Calculated properties

gaseous WCl5(OSiMe3)⁺, doublet, cation of: pentachloro(trimethylsiloxo)tungsten by ωB97X-D3(BJ) (remark: the ion is at best metastable) → min. W-Cl distance (centre to ligand) 2.208 Å, longest W(center)–Cl(ligand) distance 2.478 Å, d(W–O) 1.742 Å, smallest angle between two W–Cl bonds at the same W atom 63 deg, θ_max(Cl–W–Cl) 168 deg, smallest ∠(Cl–W–O) 94 deg